Calculated properties

At the DFT (PBEsol) level, TiWC (P31m) shows a density of states within about 0.2 eV of the Fermi level of 0.501 states/eV per atom, a shear modulus (Hill average) of 139.8 GPa, a Young's modulus (Hill average) of 358.5 GPa, an elastic constant C11 of 461.7 GPa, an elastic constant C12 of 186.0 GPa and an elastic constant C13 of 179.1 GPa.
At the DFT (PBEsol) level, GaAl2PSb2 (P3m1) (remark: without LO-TO splitting) shows a highest zone-center phonon frequency of 418 cm⁻¹.
At the PBEsol+DMFT level, orthorhombic indium vanadate (uniaxially strained by -1.6% along [100]) shows a largest lasting moment of a d shell in the paramagnet of 0.000 μB and a largest instantaneous moment of a d shell of 1.477 μB.
According to HISS, CaLaAu4 (Imm2) has a theoretical band gap of 0.00 eV.
According to r2SCAN+D3(BJ)+SOC, HfNb2Mo3 (Cmmm) (on the lattice of TaNb2Mo3) has a density of states within about 0.2 eV of the Fermi level of 0.823 states/eV per atom.
According to DFT (r2SCAN), Ba3MgO4 (R-3c) has a highest zone-centre vibration of the computed cell of 644.5 cm⁻¹.
According to DFT (LDA), MgHfNiZn (F-43m) has a bulk modulus of 128 GPa.
According to hybrid DFT (HSE06), YZnNiGe2 (I-4m2) has a bulk modulus of 109 GPa.
At the Stillinger-Weber (force field) level, ordered CdS0.6Se0.4 (I-4m2) (remark: without LO-TO splitting) shows a highest zone-center phonon frequency of 378 cm⁻¹.
According to DFT (PBEsol), TiIn (P2_1/m) (remark: doubtful: it relaxed to a cell whose proportions differ from the given one's by over 8%) has a resistivity at 300 K of 36.0 μΩ cm.
According to hybrid DFT (HSE06), ZnInGaZrN4 (Pm) has an elastic Debye temperature of 435.2 K.
According to hybrid DFT (HSE06), InGa2AlP4 (Pmm2) has a theoretical band gap of 2.14 eV.
According to rVV10, RuAlCl6 (R-3m) (-2% uniaxial strain along [0001]) (remark: not the ground state) has a largest spin moment on one atom of 0.732 μB, an energy relative to the unstrained cell of 2.291 meV/atom and a uniaxial stress, positive in tension of -1.202 GPa.
At the hybrid DFT (HSE06) level, TaW4 (R-3m) (-1% biaxial strain in the (11-20) plane) shows a theoretical band gap of 0.00 eV.
According to rVV10, sulfur mononitride (P2_1/c) (P = 3 GPa) (remark: doubtful: a label or description may not fit the structure that was computed) has a lowest optical phonon at the zone centre (negative if imaginary) of 115.8 cm⁻¹.
At the PET-OMAD-S+D3(BJ) (machine-learned potential) level, zirconium monotelluride (P4/nmm) (remark: without LO-TO splitting) shows a highest zone-center phonon frequency of 201 cm⁻¹.